Simulation summary

Si₀.₅Ge₀.₅(100)-p(2×2) (clean, asymmetric-dimer model), Mo atom (in C5MoO5; bonded to 5 C, and to Si and Ge of the surface) of reacted Mo(CO)6 (split into C5MoO5 (on Ge and Si) and CO (on Si)), at a coverage of 0.82/nm² by r2SCAN ΔSCF on r2SCAN+rVV10 geometries (remark: its lab check passed, but had no case like this; one random arrangement of the alloy; its calibration, in a metal, may not carry over; other products may be lower; less sure for a transition metal in a compound) => EB(Mo 3d5/2) (adsorbate-free surface E_vac = 0, calibrated to one experimental line) 233.23 eV
GaN(0001), with OH on three in four of the top Ga atoms and H2O on the rest, after adsorbing 1.9 HCl per nm², reaction HCl(g) → HCl(surface, split or whole), 1.05 nm² cell by rev-vdW-DF2//r2SCAN+rVV10 (remark: not checked against measurements; a rebuilt layer, which a real surface needn't reach; the polar slab has an unscreened field; the starting surface has a lower form) => ΔEr averaged over coverage from 0 to this value -1.67 eV, avg. reaction energy, initial coverage 1.0 nm⁻², final coverage as stated -1.82 eV
diamond cubic Si in Fd-3m, Cl on Si's site, charge 0, spin 1/2, about C1 symmetry, nucleus: Si with 3 Si at 2.31 to 2.32 Å, with the most spin by r2SCAN on HSE06 geometries (remark: may be spin-contaminated) => integrated spin magnetization in the atom's Voronoi volume 0.485 electrons
a-In–Ga–Zn–O with cation ratio In:Ga:Zn = 5:1:3, Zn atom (neighbours O at 1.90, 2.00 and 2.05 Å; H at 1.62 Å; nearest metal In at 2.75 Å; 1.62 Å from the defect) at an O vacancy holding one H (charge -1; as H on metal; the missing O was bonded to 3 In and 1 Zn; nearest metals In at 2.0 Å, In at 2.0 Å, Zn at 2.3 Å, In at 2.5 Å and In at 3.7 Å) by r²SCAN (remark: such values missed their lab check; a learned potential made the glass; it may ionize in a larger cell; metals trap two of the electrons, and in HSE06 such forms are almost never as stable as charge +1; the sign means little, as η is near 1) => nuclear quadrupole coupling constant C_Q of ⁶⁷Zn -17.1 MHz, EFG tensor asymmetry 0.94
gas-phase protolysis Cu(iPr-amd) + H2O2 → Cu(OOH) + HiPr-amd, HiPr-amd: N,N'-diisopropylacetamidine, iPr-amd: N,N'-diisopropylacetamidinate by ωB97X-D3(BJ) => ΔS_rxn at 298 K and 1 bar 28.0 J/(mol K), ZPE contribution to the enthalpy of reaction 2.9 kJ mol⁻¹
Co(CH₃N(CH₂)CH₂CH₂N(CH₃)CH₃)Cl₂ on the Co/Si-terminated CoSi₂(110) surface by rev-vdW-DF2 (remark: some starts fell apart, so it may be short-lived) => net atoms-in-molecules (AIM) charge of the adsorbate -1.40 e, adsorbate-induced work function change, one adsorbate per 1.62 nm² -1.04 eV, harmonic ν_max of the adsorbate 3062 cm⁻¹
a-In–Ga–Zn–O with cation ratio In:Ga:Zn = 1:3:2, metal with a share of the trapped electrons at an O vacancy (charge 0) by LAK on r2SCAN geometries (remark: such values missed their lab check; a learned potential made the glass; some sites include a lasting rearrangement of the glass) => mean abs(C_Q) of ⁶⁷Zn for 7 sites with Zn as that atom 22.2 MHz, ⁶⁷Zn NMR quadrupolar coupling magnitude abs(C_Q), lowest of 7 Zn sites 13.3 MHz, largest absolute ⁶⁷Zn quadrupole coupling constant C_Q among 7 sites occupied by Zn 37.2 MHz, ⁶⁷Zn C_Q magnitude std. dev. (1σ, 7 Zn sites) 7.9 MHz, magnitude of the ⁷¹Ga quadrupole coupling constant C_Q, averaged over 35 sites where the metal is Ga 19.5 MHz, minimum absolute ⁷¹Ga quadrupolar coupling constant C_Q among 35 sites where that atom is Ga 5.7 MHz
β-ZrF4(100) with one added ZrF4 unit, reaction Zr* + 4 F* + Htfac(g) → ZrF3(tfac)(g) + HF(g) (tfac = trifluoroacetylacetonate) at the added Zr atom (originally bonded to 6 F), 1.54 nm² cell by ωB97M-V//r2SCAN+rVV10 (remark: r2SCAN+rVV10 missed its lab check on which materials etch) => total reaction energy per atom removed 1.85 eV